First-principles data

We ran B3LYP on Y4Sb3Bi [Pm-3m] and found that its calculated HOMO-LUMO gap is 0.000 eV.

We ran HSE06 hybrid DFT on neutral V_Ga (site 4 of 4) in Ga4Al3AsSb6 [P1] (calculated in a cell of 42 atoms) (remark: doubtful: a hybrid seldom loses a moment, so this one has probably kept a false state from its start) and found that its calculated HOMO-LUMO gap is 0.000 eV, its total spin moment ms of the cell is 0.000 Bohr magnetons and its highest spin magnetic moment among all atomic sites is 0.005 Bohr magnetons.

When W_Ag (5-fold site) in Ag6GeSO8 [I41/amd] (1 of 12 replaced) is calculated with HSE06 hybrid DFT (remark: doubtful: the run may have ended in a false, metastable or unconverged electronic or spin state), the calculated HOMO-LUMO gap is 0.000 eV.

When HfSnPt2Se8 [P2/m] is calculated with rVV10, the calculated HOMO-LUMO gap is 0.044 eV.

We ran HSE06 hybrid DFT on Hg3SSe2 [Cm] and found that its calculated HOMO-LUMO gap is 0.077 eV.

We ran r2SCAN meta-GGA on N_O in calcium titanium oxide [R-3] (1 of 24 replaced) and found that its calculated HOMO-LUMO gap is 1.238 eV.

When Br_Ge (site 2 of 2) in 4H-germanium (1 of 32 replaced) is calculated with HSE06 hybrid DFT, the calculated HOMO-LUMO gap is 0.000 eV.

When Al substituting for Hg (site 4 of 4) in Hg3Se2Te [Pmm2] (1 in 12) is calculated with r2SCAN+D4, the calculated HOMO-LUMO gap is 0.000 eV.

When neutral Ge_Zn (4-fold site) in ordered Zn2Sn0.5Ge0.5O4 [C2/m] (calculated in a cell of 28 atoms) is calculated with DD-RSH-CAM, the calculated HOMO-LUMO gap is 1.883 eV.

We ran r2SCAN+rVV10 on Ge_In in inverse perovskite Ti3InN (1 of 8 replaced) and found that its calculated HOMO-LUMO gap is 0.000 eV.

When neutral V_Ge (site 4 of 4) in ordered Ge0.6Si0.4 [I-4m2] (calculated in a cell of 30 atoms) is calculated with r2SCAN meta-GGA, the calculated HOMO-LUMO gap is 0.000 eV.

We ran AM05 on Sn3GeSi8 [P3m1] and found that its calculated HOMO-LUMO gap is 0.000 eV.

When H_O (site 1 of 7) in Ba3V4O13 [C2/c] (1 of 26 replaced) is calculated with DSH, the calculated HOMO-LUMO gap is 4.219 eV, the total spin moment ms of the cell is 1 Bohr magnetons and the highest spin magnetic moment among all atomic sites is 0.468 Bohr magnetons.

When neutral Se_i in ordered Sn0.8Ge0.2S0.2Se1.8 [P1] (calculated in a cell of 30 atoms) is calculated with HSE06+D3(BJ), the calculated HOMO-LUMO gap is 0.000 eV.

When neutral P_Sb (site 4 of 5) in In3Ga3PSb5 [Cm] (calculated in a cell of 36 atoms) is calculated with DFT-LDA (remark: doubtful: the k-points may have missed a band edge, or a crossing of bands), the calculated HOMO-LUMO gap is 0.081 eV.

When P substituting for Te (next to 3 As and 3 Sn) in Sn2As2Te5 [P-3m1] (1 in 20) is calculated with rVV10, the calculated HOMO-LUMO gap is 0.000 eV.

We ran DFT (PBEsol) on Te substituting for P (site 2 of 4) in In7P4AsSb2 [Cm] (1 in 12) and found that its calculated HOMO-LUMO gap is 0.000 eV.

We ran DFT (PBEsol) on neutral Cu_i in FrRuF6 [R-3m] (calculated in a cell of 24 atoms) and found that its calculated HOMO-LUMO gap is 0.000 eV.

When a neutral S vacancy (site 6 of 8) in Hf2ZrTiS8 [P3m1] (36-atom cell) is calculated with HSE06+D3(BJ), the calculated HOMO-LUMO gap is 0.215 eV, the total spin moment ms of the cell is 2 Bohr magnetons and the highest spin magnetic moment among all atomic sites is 0.603 Bohr magnetons.

When Ni_B in BaBOF3 [P21/c] (1 of 8 replaced) is calculated with DD-RSH-CAM, the calculated HOMO-LUMO gap is 8.287 eV, the total spin moment ms of the cell is 3 Bohr magnetons and the highest spin magnetic moment among all atomic sites is 2.456 Bohr magnetons.

We ran DFT-LDA on In_Hg in ordered Cs0.5Rb0.5Cd0.5Hg0.5Sb [P3m1] (1 of 4 replaced) and found that its calculated HOMO-LUMO gap is 0.000 eV.

When neutral V_Sn (next to 2 Ge and 2 Si) in ordered Si0.5Ge0.3Sn0.2 [Imm2] (calculated in a cell of 30 atoms) is calculated with revTPSS, the calculated HOMO-LUMO gap is 0.000 eV.

When neutral V_As in ordered AlP0.75As0.25 [Amm2] (calculated in a cell of 32 atoms) is calculated with v2-sregTM (remark: doubtful), the calculated HOMO-LUMO gap is 0.162 eV.

When vanadium replacing Ti in Ag3TiF7 [R3m] (1 of 4 replaced) is calculated with DFT (PBEsol), the calculated HOMO-LUMO gap is 0.000 eV.